Calculated properties

| compound | symmetry | system | method | remark | result |
|---|---|---|---|---|---|
| layered hexagonal MoMgN₂ | - | pressure: 3 GPa | DFT (r2SCAN) | - | G_Hill 210.7 GPa; Young's modulus (Voigt–Reuss–Hill average) 505.0 GPa; elastic tensor component C11 595.8 GPa; elastic tensor component C12 176.5 GPa; elastic tensor component C13 99.85 GPa |
| NbMoCu2Al4 | P-4m2 | - | PET-OMat-S (machine-learned potential) | without LO-TO splitting | highest phonon wavenumber at q = 0 (without LO–TO splitting) 404 cm-1 |
| BiTaK₂O₆ | Fm-3m, cubic | - | hybrid DFT (HSE06) | - | calculated bandgap energy 2.34 eV |
| GaAl6Sb7 | I-4m2 | - | DFT-PBEsol | - | E_f -0.11 eV atom⁻¹ |
| BeCdSnSiP4 | I-4 | - | hybrid DFT (HSE06) | - | calculated lowest direct bandgap 2.114 eV |
| TiAl₂MgO₆ | R3, rhombohedral | - | DFT-PBEsol | - | calculated lowest direct bandgap 3.577 eV |
| BaZn2AlGe | Fmm2 | - | DFT (LDA) | - | electronic DOS in a window of about ±0.4 eV centered on the Fermi energy 0.327 states/eV per atom |
| In₄BPAs₄ | Imm2, orthorhombic | - | PET-OMat-S (machine-learned potential) | - | E_f 0.01 eV atom⁻¹ |